Computed values

According to PBEsol, the neutral Co_Ge defect (next to 3 Co, 2 Ge and 6 Pd) in PdCoGe [P6̄2m] (27-atom cell) (remark: not the ground state) has a density of states within about 0.4 eV of the Fermi energy of 1.082 states/eV per atom, an electron spin polarization in an energy window around EF of -55.10 %, a M_tot per cell of 11.87 μB and a maximum spin magnetic moment on a single atom of 1.839 μB.
At the HSE12 level, La6As2P3Se [P-1] shows a density of states within about 0.4 eV of the Fermi energy of 0.176 states/eV per atom.
At the r2SCAN level, Pt substituting for Rh (next to 10 Ir and 2 Rh) in Ir5Rh3 [Cmmm] (1 in 12) shows a density of states within about 0.4 eV of the Fermi energy of 1.065 states/eV per atom.
At the HSE06 level, the neutral Va_Al defect (13-fold site) in Ir₃Al₄ [R3̄m] (28-atom cell) shows a density of states within about 0.4 eV of the Fermi energy of 0.340 states/eV per atom.
At the r2SCAN-L level, the Au_Pt defect in PtCoO₂ delafossite (1 in 7) (remark: doubtful: the average over energy may be far from the value at the Fermi level itself, and can even change the other way) shows a density of states within about 0.4 eV of the Fermi energy of 0.242 states/eV per atom.
At the r2SCAN level, Cu2GaAl3 [P-4m2] (remark: doubtful) shows a density of states within about 0.4 eV of the Fermi energy of 0.293 states/eV per atom.
According to r2SCAN, the neutral Bᵢ defect in ScHfN₂ [P6₃/mmc] (32-atom cell) has a density of states within about 0.4 eV of the Fermi energy of 0.223 states/eV per atom.
According to r2SCAN+SOC, alpha-elemental tin [Fd3̄m] has a density of states within about 0.4 eV of the Fermi energy of 0.055 states/eV per atom.
According to vdW-DF-C09, In₂Ga₅GeP₂Sb₆ [P1] (close pair) has a density of states within about 0.4 eV of the Fermi energy of 0.108 states/eV per atom.
At the PBEsol level, ordered BaAu₃Si₀.₅Ge₀.₅ [P4mm] shows a density of states within about 0.4 eV of the Fermi energy of 0.419 states/eV per atom and an energy of mixing ΔE_mix (reference states: BaAu₃Ge and BaAu₃Si, both in space group P4/nmm) of -1.428 meV atom⁻¹.
At the LDA level, Ti2MnIr2NiAl2 [P-4m2] shows a density of states within about 0.4 eV of the Fermi energy of 0.489 states/eV per atom.
According to PBEsol, La₈AgSn₂ [C2/m] has a density of states within about 0.4 eV of the Fermi energy of 1.221 states/eV per atom, a Voigt–Reuss–Hill shear modulus of 10.97 GPa, a VRH-averaged elastic modulus E of 29.99 GPa, a Hill-averaged Poisson ratio of 0.366, a longitudinal acoustic velocity (polycrystalline average) of 2.716 km s⁻¹ and a polycrystalline transverse sound velocity of 1.248 km s⁻¹.